DFT results

Crystal; Symmetry; System; Functional; Result; experiment
K on top of Si (111); -; -; r²SCAN with HSE06 band edges; "n-SBH 0.855 eV; p-SBH 0.264 eV"; K on Si: Schottky barrier for electrons = 0.73 eV ((111) face, 80 K, n-type Si, polycrystalline metal, UHV cleaved, C-V)
FeB-type HfSi; Pnma; partner: Al(001), face: (1 0 1); DFT-r2SCAN; "r2SCAN work of adhesion to Al(001) 2.74 J/m2; r2SCAN wetting ratio with Al(001) 1.27"; -
face-centered cubic Au (100) deposited on rhombohedral NaYS2 (10-14), coincidence cell 2; -; -; r²SCAN+rVV10; "shortest distance across the interface 2.59 Å; interface dipole potential 1.36 eV"; -
trigonal MgBr2 (0001)/monoclinic ZrS3 (001) heterojunction; -; -; r²SCAN+rVV10 with HSE06 band edges; "valence-band offset (film minus the substrate) -1.26 eV; conduction-band offset (film minus the substrate) 2.24 eV"; -